Computed values

Ba2MgTaO6 [Fm-3m] by r2SCAN → density 6.94 g/cc, formation energy with respect to competing phases 77 meV atom⁻¹, cohesive energy 6.10 eV/atom, N(EF) 0.48 per eV per atom